tetragonal Fr$_{5}$HBr$_{4}$ (I4/m) | r2SCAN meta-GGA | formation energy: -1.66 eV/atom
hexagonal BaSrGa$_{4}$ (P6/mmm) | PET-OMat-S (machine-learned potential) | formation energy: -0.47 eV/atom
tetragonal RbMgAs (P4/nmm) | r2SCAN meta-GGA | formation energy: -0.83 eV/atom
cubic ZnTiF$_{6}$ (Fm-3m) | MS-PBEl | formation energy: -2.90 eV/atom